First-principles data

According to HSE06 on r²SCAN geometries, an In atom (bonded to 6 O; 3.87 Å from the defect) at an O vacancy holding one H (charge +1; as H on metal; the missing O was bonded to 1 In and 2 Ga; nearest metals In at 1.6 Å, Ga at 1.9 Å, Ga at 3.2 Å, In at 3.2 Å and Ga at 3.3 Å) in In-Ga-O in the amorphous phase (In:Ga at. ratio 2:1) (remark: such values missed their lab check, which had only other elements; a learned potential made the glass; includes a lasting rearrangement of the glass) has a QCC C_Q for In-115 of 375 MHz.
At the r2SCAN level, an In atom (with a share of the trapped electrons; neighbours O at 2.21, 2.29, 2.35, 2.39 and 2.44 Å; nearest metal In at 3.02 Å; 3.25 Å from the defect) at an O vacancy holding one H (charge -1; as H on metal; the missing O was bonded to 2 In, 1 Ga and 1 Zn; nearest metals Zn at 1.8 Å, Ga at 2.0 Å, In at 2.2 Å, In at 2.6 Å and In at 3.3 Å) in amorphous oxide with a metal composition of In:Ga:Zn = 3:2:1 (remark: such values missed their lab check, which had only other elements; a learned potential made the glass; it may ionize in a larger cell; metals trap two of the electrons, and in HSE06 such forms are almost never as stable as charge +1; includes a lasting rearrangement of the glass) shows a QCC C_Q for In-115 of -239 MHz and a ηQ of 0.81.